Relaxed structures from a DFT study of an In vacancy near the interface of Al2O3 on In-terminated InP(001)

They can include metastable forms and reference structures, such as a clean host or a free molecule. Learned potentials proposed many of the starting structures, and made any amorphous part.

A periodic cell (Al58H2In55O98P48, charge +1), relaxed in r2SCAN:
261
Lattice="11.8136 0 0 0 11.8136 0 0.3338 0.4991 31.6408" pbc="T T T"
In 0.537 0.137 0.074
In 8.974 3.052 0.135
O 7.893 10.826 0.135
In 2.763 3.331 0.232
In 11.505 6.293 0.158
In 6.069 0.022 0.455
In 8.943 9.219 0.937
In 2.944 9.07 0.989
P 4.518 4.777 1.551
P 7.407 1.781 1.708
P 10.274 4.651 1.692
P 1.543 1.73 1.824
P 1.348 7.411 1.849
P 7.307 7.496 1.776
P 10.656 10.789 1.865
P 4.533 10.637 2.053
In 5.885 3.286 3.146
In 8.963 0.308 3.208
In 11.806 3.205 3.187
In 3.05 6.077 3.23
In 8.839 6.096 3.256
In 0.044 9.115 3.326
In 2.959 0.342 3.397
In 5.967 8.993 3.38
P 1.523 4.628 4.701
P 7.364 4.657 4.748
P 10.345 7.592 4.729
P 7.493 10.574 4.7
P 4.514 1.802 4.758
P 10.354 1.786 4.76
P 4.408 7.591 4.797
P 1.534 10.577 4.811
In 5.972 0.232 6.166
In 11.822 0.265 6.213
In 2.976 3.207 6.248
In 8.863 3.22 6.231
In 5.928 6.137 6.247
In 11.865 6.13 6.18
In 8.907 9.086 6.231
In 2.991 9.113 6.279
P 1.497 1.719 7.721
P 7.387 1.727 7.686
P 4.441 4.691 7.737
P 10.368 4.684 7.698
P 1.497 7.616 7.699
P 7.405 7.625 7.728
P 4.495 10.596 7.705
P 10.357 10.591 7.708
In 2.997 0.246 9.177
In 8.852 0.258 9.152
In 5.911 3.186 9.176
In 11.818 3.197 9.192
In 8.887 6.133 9.194
In 2.987 6.192 9.2
In 5.929 9.104 9.207
In 11.837 9.097 9.156
P 1.514 4.693 10.638
P 10.365 7.632 10.649
P 1.495 10.583 10.641
P 4.455 1.725 10.687
P 10.296 1.724 10.656
P 7.399 4.629 10.684
P 4.456 7.649 10.739
P 7.373 10.629 10.669
In 11.769 0.214 12.085
In 2.953 3.208 12.123
In 11.864 6.159 12.106
In 8.898 9.162 12.063
In 5.944 0.298 12.191
In 8.819 3.128 12.212
In 5.925 6.088 12.162
In 2.94 9.16 12.175
P 1.359 1.775 13.482
P 10.314 4.718 13.548
P 1.508 7.623 13.637
P 7.475 7.645 13.555
P 10.345 10.548 13.609
P 4.494 4.572 13.69
P 4.36 10.763 13.699
P 7.43 1.61 13.84
In 5.71 8.94 14.749
In 11.695 3.195 15.02
In 2.868 0.564 15.141
In 2.931 6.053 15.06
In 9.094 6.324 15.079
In 11.736 8.998 15.109
In 6.032 3.211 15.271
In 8.839 11.762 15.318
P 1.327 10.725 16.344
P 1.382 4.663 16.518
P 7.625 4.844 16.499
P 4.558 7.529 16.478
P 10.36 1.611 16.66
P 10.388 7.655 16.813
In 2.691 2.572 17.124
In 8.628 9.582 17.298
In 2.976 9.188 17.398
P 5.107 2.678 17.672
In 9.121 3.385 17.9
In 6.476 6.56 17.93
In 0.268 0.337 18.196
O 1.538 7.952 18.32
In 0.419 6.216 18.414
O 7.195 8.419 18.356
P 5.779 0.68 18.643
O 5.52 3.893 18.618
O 1.489 1.923 18.742
O 7.173 1.104 19.281
O 2.667 10.221 19.279
O 8.592 10.328 19.306
H 9.511 4.006 19.447
O 3.419 5.925 19.54
Al 1.33 9.021 19.686
O 4.527 0.736 19.832
O 0.68 4.539 19.84
Al 4.773 4.917 19.846
O 6.138 6.041 19.942
Al 7.105 9.343 19.89
O 11.44 9.327 19.952
O 5.521 10.028 20.085
O 11.499 11.761 20.136
Al 1.103 2.858 20.17
Al 10.07 10.632 20.294
Al 3.988 10.742 20.368
O 11.657 6.889 20.542
Al 7.814 1.298 21.01
O 11.403 2.427 20.991
Al 3.083 6.736 21.018
O 2.256 8.265 21.013
Al 4.332 2.151 21.075
O 2.542 2.757 21.22
O 9.426 0.43 21.309
O 6.183 2.206 21.316
O 4.548 3.983 21.313
Al 0.377 5.444 21.315
O 7.232 8.21 21.325
Al 10.956 8.306 21.439
O 9.565 9.504 21.548
Al 6.206 6.763 21.555
O 8.524 2.983 21.698
Al 11.345 0.767 21.81
O 2.057 5.607 22.012
O 3.121 10.591 21.968
Al 10.259 3.205 22.123
O 4.5 6.858 22.084
O 7.225 11.904 22.234
Al 6.885 3.607 22.259
O 10.876 4.851 22.36
O 4.23 1.031 22.488
Al 2.967 4.073 22.497
O 6.857 5.389 22.539
O 1.2 0.831 22.597
O 9.871 7.362 22.609
Al 8.48 8.542 22.64
O 0.333 9.015 22.642
Al 2.14 9.166 22.551
Al 5.914 1.003 22.982
Al 8.91 11.502 23.031
Al 2.745 11.951 23.135
O 10.792 11.42 23.171
O 10.938 2.248 23.439
Al 10.205 5.988 23.627
O 6.502 2.636 23.692
O 1.562 3.698 23.709
O 2.855 8.055 23.741
O 4.139 4.669 23.755
O 8.539 9.942 23.832
Al 3.799 6.509 23.902
Al 11.745 10.191 23.934
Al 1.012 2.004 23.967
O 7.58 7.676 23.968
O 8.781 1.083 24.197
Al 7.153 6.004 24.248
O 1.8 10.336 24.178
O 8.87 5.16 24.41
O 2.727 1.169 24.609
O 11.684 6.317 24.573
O 6.116 0.388 24.693
Al 1.146 5.064 24.845
O 5.297 6.804 24.791
Al 7.301 1.677 24.925
Al 10.247 1.636 25.129
Al 2.393 8.942 25.203
Al 4.979 4.485 25.333
O 2.613 5.888 25.311
Al 8.149 8.928 25.26
O 12.027 1.429 25.43
O 6.724 4.734 25.408
O 10.984 9.549 25.382
O 6.342 9.528 25.559
O 9.417 7.565 25.721
Al 11.343 7.743 25.841
Al 8.464 4.129 25.9
O 10.172 3.327 25.968
Al 5.393 8.119 26.01
Al 3.66 1.345 26.109
O 4.572 2.917 26.115
Al 6.061 11.17 26.15
O 7.797 2.505 26.325
O 1.232 8.296 26.329
O 3.721 8.715 26.314
O 1.025 4.254 26.431
O 9.703 0.466 26.522
O 4.54 11.764 26.8
O 8.569 9.715 26.862
Al 10.253 10.51 26.871
Al 0.732 0.968 27.014
O 4.481 5.295 26.963
Al 2.608 5.061 27.123
Al 11.391 3.587 27.239
O 11.081 6.534 27.181
Al 9.315 6.642 27.224
O 6.553 7.419 27.201
O 12.055 11.157 27.216
O 2.369 1.421 27.349
O 8.628 5.049 27.433
O 6.927 12.081 27.446
Al 8.412 1.291 27.657
Al 2.589 8.076 27.717
Al 4.804 3.629 27.874
O 11.515 1.994 28.049
O 1.914 6.416 28.06
Al 5.544 6.31 28.237
Al 7.651 8.861 28.233
O 3.066 3.788 28.363
O 10.794 9.434 28.409
Al 12.079 6.141 28.547
O 4.145 7.527 28.506
O 4.88 2.065 28.619
O 6.144 4.618 28.623
O 8.835 7.481 28.639
O 6.062 9.673 28.56
Al 5.368 12.157 28.572
O 8.567 2.691 28.814
O 11.67 4.437 28.811
O 2.003 9.519 28.821
Al 0.406 10.361 28.759
Al 7.873 4.269 28.915
Al 3.06 1.929 28.969
O 9.213 12.137 29.082
Al 10.671 1.228 29.44
O 3.677 11.957 29.383
Al 5.16 8.549 29.535
Al 9.999 8.406 29.67
O 8.453 9.547 29.741
O 11.482 7.133 29.793
O 6.121 7.096 29.896
O 11.814 11.713 29.884
Al 3.011 10.493 29.966
Al 8.045 11.209 30.024
O 6.436 12.003 30.043
O 1.731 2.172 30.16
Al 0.56 3.512 30.185
O 8.113 4.862 30.614
O 10.915 2.495 30.737
O 4.169 9.36 30.694
H 4.27 3.022 30.858
O 1.276 4.769 31.193
O 10.351 8.434 31.424
O 2.093 10.804 31.425
In 6.788 6.24 31.637

A periodic cell (Al58H2In55O98P48, charge +1), relaxed in r2SCAN:
261
Lattice="11.8136 0 0 0 11.8136 0 0.3338 0.4991 31.6408" pbc="T T T"
In 6.47 5.696 0.003
In 0.513 0.128 0.064
In 8.995 3.028 0.149
O 7.904 10.836 0.089
In 2.763 3.294 0.213
In 11.497 6.28 0.164
In 6.071 0.014 0.414
In 8.923 9.215 0.906
In 2.94 9.077 1
P 4.517 4.741 1.546
P 7.409 1.755 1.703
P 10.283 4.63 1.702
P 1.539 1.708 1.819
P 1.351 7.399 1.843
P 7.312 7.475 1.774
P 10.645 10.764 1.861
P 4.554 10.629 2.046
In 5.885 3.255 3.143
In 8.958 0.281 3.21
In 11.811 3.179 3.195
In 3.052 6.053 3.22
In 8.836 6.073 3.262
In 0.036 9.092 3.323
In 2.962 0.315 3.388
In 5.967 8.97 3.38
P 1.528 4.608 4.703
P 10.347 7.564 4.732
P 7.493 10.548 4.709
P 4.519 1.77 4.758
P 10.352 1.755 4.764
P 7.361 4.623 4.752
P 4.405 7.565 4.798
P 1.536 10.548 4.807
In 5.976 0.208 6.177
In 11.821 0.231 6.214
In 2.978 3.172 6.239
In 8.854 3.177 6.241
In 5.92 6.103 6.248
In 11.864 6.104 6.186
In 8.906 9.055 6.232
In 2.984 9.081 6.285
P 1.495 1.692 7.719
P 7.396 1.68 7.726
P 4.439 4.643 7.74
P 10.364 4.647 7.694
P 1.489 7.588 7.718
P 7.407 7.587 7.723
P 4.492 10.573 7.707
P 10.362 10.551 7.713
In 2.987 0.217 9.178
In 8.873 0.198 9.189
In 5.911 3.156 9.199
In 11.812 3.165 9.189
In 2.965 6.124 9.198
In 8.883 6.089 9.191
In 5.936 9.079 9.19
In 11.823 9.065 9.186
P 4.431 1.699 10.704
P 10.326 1.687 10.68
P 7.413 4.596 10.704
P 1.461 4.67 10.67
P 4.464 7.59 10.681
P 10.356 7.568 10.666
P 7.404 10.539 10.697
P 1.482 10.571 10.655
In 2.923 3.197 12.133
In 5.949 6.105 12.149
In 8.894 9.04 12.134
In 2.926 9.055 12.093
In 11.793 0.208 12.15
In 5.968 0.262 12.151
In 8.843 3.086 12.229
In 11.81 6.115 12.188
P 4.414 10.582 13.543
P 1.358 1.809 13.608
P 4.426 4.655 13.623
P 1.466 7.638 13.646
P 10.38 10.463 13.608
P 10.294 4.641 13.665
P 7.51 7.506 13.69
P 7.433 1.577 13.8
In 5.762 8.903 14.811
In 2.832 0.237 14.902
In 5.943 3.246 15.091
In 2.903 6.12 15.074
In 11.619 3.144 15.227
In 11.74 8.979 15.216
In 8.874 11.688 15.249
In 9 6.057 15.337
P 4.275 1.732 16.359
P 1.344 10.751 16.44
P 4.501 7.575 16.517
P 1.287 4.844 16.573
P 10.141 1.571 16.723
P 7.399 4.526 16.804
P 10.315 7.628 16.89
In 8.532 9.577 17.297
In 3.184 9.426 17.538
O 5.181 10.964 17.507
In 2.818 3.249 17.682
In 7.808 2.137 17.932
P 5.3 0.597 17.981
In 6.359 6.572 17.955
In 0.227 0.519 18.169
O 1.6 8.106 18.354
O 7.162 8.402 18.431
In 0.417 6.404 18.496
O 1.473 2.067 18.789
O 4.406 3.413 19.044
O 8.559 10.418 19.299
O 4.494 0.735 19.387
O 2.691 10.346 19.393
H 8.594 1.711 19.482
O 3.383 6.04 19.64
Al 1.361 9.139 19.739
O 0.712 4.635 19.887
Al 4.622 4.898 19.943
O 6.09 5.9 19.928
Al 7.094 9.395 19.935
O 11.443 9.39 19.985
O 11.502 11.834 20.1
Al 1.1 2.954 20.257
O 5.549 10.088 20.273
Al 10.084 10.679 20.274
Al 4.041 10.862 20.443
Al 4.523 2.323 20.577
O 11.692 6.968 20.602
O 6.415 2.311 20.766
O 11.387 2.512 21.023
Al 8.038 1.498 21.104
Al 3.087 6.868 21.111
O 2.25 8.38 21.095
O 2.633 2.922 21.189
O 7.257 8.184 21.3
O 9.531 0.473 21.392
Al 0.447 5.529 21.372
O 4.803 3.993 21.493
Al 6.214 6.751 21.519
Al 10.961 8.382 21.475
O 9.538 9.582 21.557
Al 11.347 0.821 21.803
O 8.562 3.121 21.795
O 4.36 1.01 21.977
Al 6.684 3.68 22.035
O 3.125 10.662 22.048
O 2.12 5.676 22.095
O 4.543 6.92 22.113
O 7.292 11.977 22.103
Al 10.284 3.312 22.189
O 10.947 4.935 22.412
O 1.224 0.944 22.511
Al 3.042 4.085 22.546
O 6.907 5.427 22.5
O 9.877 7.422 22.627
Al 8.463 8.559 22.639
O 0.31 9.075 22.677
Al 2.122 9.264 22.661
Al 5.896 0.888 22.839
Al 2.859 0.406 22.868
Al 8.963 11.491 23.021
O 10.841 11.475 23.251
O 6.401 2.551 23.399
O 10.967 2.303 23.463
O 1.583 3.735 23.717
Al 10.237 6.062 23.658
O 4.142 4.73 23.799
O 2.863 8.085 23.787
O 8.512 9.96 23.837
Al 1.005 2.056 23.934
Al 3.795 6.547 23.924
O 7.575 7.677 23.97
Al 11.748 10.208 24.015
O 8.776 1.113 24.127
Al 7.236 5.973 24.193
O 1.732 10.287 24.297
O 2.902 1.28 24.407
O 8.93 5.168 24.413
O 11.712 6.371 24.604
O 6.101 12.196 24.564
Al 7.257 1.746 24.733
Al 1.156 5.094 24.858
O 5.275 6.773 24.864
Al 10.263 1.6 25.089
O 6.754 4.704 25.332
Al 2.375 8.935 25.275
Al 8.145 8.919 25.267
O 12.078 1.385 25.384
Al 4.993 4.622 25.364
O 2.615 5.906 25.365
O 10.949 9.532 25.425
O 6.328 9.521 25.552
O 9.406 7.547 25.727
Al 8.484 4.1 25.876
Al 11.343 7.749 25.892
Al 3.705 1.401 26.012
O 10.172 3.279 25.97
Al 5.383 8.117 26.046
O 4.599 2.985 26.083
Al 6.057 11.191 26.055
O 7.763 2.473 26.196
O 1.014 4.254 26.427
O 1.22 8.282 26.409
O 3.712 8.697 26.379
O 9.705 0.437 26.457
O 4.546 11.798 26.699
O 8.554 9.693 26.875
Al 10.234 10.494 26.889
Al 0.75 0.938 26.98
O 4.488 5.323 27.016
Al 2.604 5.057 27.134
O 2.391 1.427 27.242
Al 11.393 3.56 27.229
O 11.064 6.51 27.198
Al 9.299 6.619 27.226
O 6.539 7.425 27.242
O 12.046 11.145 27.236
O 8.612 5.024 27.411
O 6.916 12.053 27.383
Al 8.396 1.264 27.557
Al 2.582 8.05 27.773
Al 4.812 3.625 27.861
O 11.533 1.959 28.022
O 1.908 6.385 28.105
Al 7.633 8.835 28.241
O 3.065 3.761 28.341
Al 5.538 6.309 28.285
O 10.789 9.402 28.413
Al 5.371 12.135 28.512
O 4.881 2.045 28.575
O 6.146 4.606 28.641
Al 12.066 6.107 28.557
O 4.133 7.513 28.578
O 8.823 7.452 28.646
O 6.057 9.669 28.59
O 8.544 2.654 28.715
O 11.657 4.4 28.806
Al 0.397 10.334 28.77
Al 3.058 1.901 28.899
Al 7.873 4.232 28.896
O 1.99 9.495 28.866
O 9.21 12.1 29.001
O 3.669 11.926 29.3
Al 10.661 1.192 29.4
Al 5.165 8.546 29.575
Al 9.989 8.377 29.671
O 8.451 9.526 29.744
O 11.46 7.093 29.804
O 6.132 7.091 29.929
O 11.787 11.681 29.895
Al 3.016 10.492 29.968
Al 8.042 11.198 29.975
O 6.437 12.008 29.998
O 1.736 2.131 30.112
Al 0.563 3.47 30.164
O 8.127 4.808 30.603
O 10.905 2.457 30.709
O 4.178 9.378 30.719
H 4.285 2.985 30.857
O 1.272 4.718 31.185
O 10.349 8.419 31.425
O 2.119 10.835 31.432

A periodic cell (Al58H2In55O98P48, charge +1), relaxed in r2SCAN:
261
Lattice="11.8136 0 0 0 11.8136 0 0.3338 0.4991 31.6408" pbc="T T T"
In 6.456 5.735 0.003
In 0.516 0.135 0.087
O 7.902 10.845 0.118
In 8.973 3.058 0.157
In 2.755 3.324 0.229
In 11.491 6.303 0.166
In 6.068 0.019 0.456
In 8.927 9.23 0.936
In 2.939 9.071 0.999
P 4.52 4.76 1.542
P 7.41 1.77 1.71
P 10.282 4.646 1.697
P 1.546 1.72 1.823
P 1.353 7.399 1.842
P 7.31 7.487 1.774
P 10.653 10.778 1.87
P 4.545 10.622 2.054
In 5.884 3.269 3.139
In 8.963 0.296 3.212
In 11.811 3.19 3.188
In 3.054 6.057 3.22
In 8.838 6.082 3.255
In 0.046 9.096 3.319
In 2.965 0.322 3.387
In 5.967 8.972 3.383
P 4.532 1.768 4.742
P 1.539 4.602 4.692
P 7.372 4.626 4.736
P 10.357 7.563 4.714
P 7.503 10.547 4.692
P 10.367 1.761 4.755
P 4.414 7.559 4.792
P 1.548 10.547 4.794
In 5.988 0.203 6.159
In 11.837 0.229 6.197
In 2.992 3.163 6.225
In 8.869 3.186 6.222
In 5.934 6.096 6.235
In 11.875 6.1 6.165
In 8.918 9.051 6.212
In 2.997 9.082 6.269
P 1.519 1.676 7.698
P 7.416 1.678 7.684
P 4.464 4.624 7.714
P 10.385 4.644 7.674
P 1.507 7.579 7.685
P 7.43 7.574 7.697
P 10.382 10.543 7.679
P 4.51 10.562 7.686
In 8.897 0.202 9.14
In 11.842 9.053 9.148
In 3.011 0.203 9.164
In 5.94 3.137 9.172
In 11.835 3.15 9.158
In 2.985 6.109 9.152
In 8.908 6.086 9.174
In 5.952 9.055 9.158
P 10.355 1.665 10.637
P 1.49 4.656 10.618
P 4.492 7.548 10.637
P 10.385 7.568 10.641
P 1.502 10.54 10.62
P 7.43 10.536 10.622
P 4.474 1.676 10.671
P 7.457 4.564 10.671
In 2.942 9.003 12.038
In 6.009 0.22 12.112
In 2.969 3.196 12.074
In 5.971 6.047 12.104
In 11.841 6.091 12.138
In 8.931 9.086 12.072
In 11.811 11.991 12.111
In 8.892 3.061 12.202
P 1.411 1.779 13.505
P 4.413 10.545 13.46
P 4.485 4.591 13.598
P 10.352 4.619 13.627
P 7.529 7.534 13.567
P 1.509 7.58 13.615
P 10.377 10.491 13.606
P 7.483 1.54 13.747
In 5.735 8.839 14.688
In 2.955 0.327 14.853
In 2.942 6.029 15.032
In 5.832 2.989 15.091
In 11.79 3.157 15.135
In 11.758 8.952 15.124
In 9.006 6.123 15.177
In 8.841 11.701 15.289
P 1.357 10.761 16.314
P 4.594 1.273 16.467
P 7.357 4.619 16.509
P 4.524 7.548 16.463
P 10.354 1.567 16.645
P 1.497 4.66 16.613
P 10.411 7.538 16.802
In 8.667 9.467 17.256
In 3.012 9.267 17.409
In 3.002 2.835 17.554
In 8.912 3.185 17.886
In 6.362 6.488 17.909
In 0.32 0.417 18.176
O 1.565 8.049 18.348
O 7.228 8.285 18.329
In 0.527 6.263 18.474
O 1.525 1.971 18.839
P 6.115 1.597 19.191
O 4.164 3.328 19.219
O 8.658 10.196 19.267
O 2.72 10.315 19.292
O 7.515 0.888 19.391
H 9.257 3.782 19.453
O 3.278 6.027 19.666
Al 1.387 9.114 19.719
O 4.727 0.758 19.82
Al 7.138 9.272 19.826
O 0.634 4.588 19.894
O 6.003 5.825 19.9
Al 4.497 4.86 19.968
O 11.49 9.366 19.999
O 5.55 9.934 20.018
O 11.471 11.805 20.096
Al 1.041 2.919 20.231
Al 10.105 10.596 20.259
Al 4.114 10.817 20.317
O 11.729 6.949 20.609
O 6.255 2.379 20.721
Al 4.153 2.343 20.834
O 11.34 2.453 21.019
Al 7.996 1.331 21.091
Al 3.039 6.848 21.147
O 2.284 8.396 21.075
O 2.467 2.939 21.315
O 7.261 8.129 21.26
O 9.487 0.4 21.395
Al 0.391 5.491 21.382
Al 6.173 6.723 21.478
Al 11.001 8.35 21.489
O 4.681 4.008 21.575
O 9.581 9.531 21.568
O 8.478 3.007 21.733
Al 11.333 0.774 21.803
O 3.208 10.69 21.985
Al 6.645 3.696 22.062
O 2.054 5.675 22.136
O 4.516 6.893 22.116
Al 10.217 3.253 22.165
O 7.179 11.994 22.192
O 4.232 1.203 22.311
O 10.871 4.886 22.394
O 6.874 5.426 22.497
O 1.194 0.901 22.564
Al 2.96 4.119 22.642
O 9.892 7.397 22.632
Al 8.473 8.533 22.617
Al 2.175 9.289 22.614
O 0.357 9.074 22.685
Al 5.809 0.906 22.981
Al 2.793 12.118 23.022
Al 8.953 11.49 23.061
O 10.824 11.465 23.25
O 6.406 2.573 23.417
O 10.925 2.305 23.476
Al 10.206 6.028 23.656
O 1.541 3.741 23.797
O 2.882 8.121 23.773
O 8.5 9.953 23.817
O 4.101 4.748 23.869
Al 0.972 2.049 23.968
Al 3.79 6.57 23.971
O 7.574 7.688 23.958
Al 11.769 10.223 23.994
O 8.765 1.111 24.154
Al 7.165 6.005 24.208
O 1.797 10.367 24.228
O 8.877 5.181 24.419
O 2.783 1.235 24.547
O 11.676 6.362 24.604
O 6.081 0.434 24.677
Al 7.265 1.77 24.765
Al 1.129 5.119 24.907
O 5.294 6.831 24.852
Al 10.236 1.642 25.126
Al 2.388 8.983 25.247
O 6.72 4.712 25.343
Al 8.134 8.936 25.256
O 12.03 1.425 25.428
Al 4.974 4.562 25.397
O 2.579 5.964 25.387
O 10.964 9.565 25.408
O 6.328 9.56 25.557
O 9.402 7.58 25.727
Al 8.464 4.138 25.893
Al 11.332 7.772 25.872
O 10.161 3.329 25.99
Al 3.665 1.386 26.092
O 4.58 2.96 26.13
Al 5.384 8.158 26.051
Al 6.056 11.207 26.144
O 7.768 2.504 26.219
O 1.22 8.327 26.365
O 3.712 8.746 26.36
O 9.685 0.47 26.491
O 1.005 4.291 26.479
O 4.53 11.797 26.781
O 8.551 9.726 26.862
Al 10.233 10.522 26.884
Al 0.728 0.977 27.015
O 4.473 5.328 27.009
Al 2.592 5.092 27.166
O 11.062 6.55 27.198
Al 9.295 6.657 27.228
O 6.545 7.447 27.23
O 12.037 11.173 27.235
O 2.365 1.447 27.325
Al 11.373 3.595 27.263
O 8.594 5.068 27.419
O 6.91 12.093 27.447
Al 8.39 1.3 27.601
Al 2.575 8.091 27.751
Al 4.793 3.645 27.902
O 11.508 1.996 28.052
O 1.895 6.436 28.11
Al 7.635 8.872 28.238
Al 5.537 6.336 28.273
O 3.055 3.802 28.381
O 10.779 9.438 28.412
O 4.134 7.542 28.539
O 4.866 2.074 28.628
O 6.132 4.637 28.646
Al 12.054 6.145 28.565
O 8.819 7.489 28.648
O 6.046 9.692 28.564
Al 5.356 12.167 28.571
O 8.527 2.702 28.735
O 11.634 4.443 28.835
O 1.986 9.529 28.848
Al 0.389 10.364 28.771
Al 7.862 4.278 28.91
Al 3.044 1.934 28.965
O 9.2 12.151 29.049
Al 10.661 1.222 29.437
O 3.657 11.963 29.368
Al 5.155 8.571 29.554
Al 9.982 8.413 29.677
O 8.44 9.562 29.739
O 11.456 7.138 29.806
O 6.119 7.119 29.917
O 11.792 11.708 29.901
Al 2.999 10.508 29.98
Al 8.038 11.228 30.007
O 6.424 12.014 30.042
O 1.707 2.167 30.15
Al 0.54 3.509 30.196
O 8.115 4.852 30.611
O 10.889 2.491 30.733
O 4.165 9.386 30.706
H 4.251 3.004 30.851
O 1.265 4.76 31.2
O 10.339 8.447 31.429
O 2.092 10.819 31.443
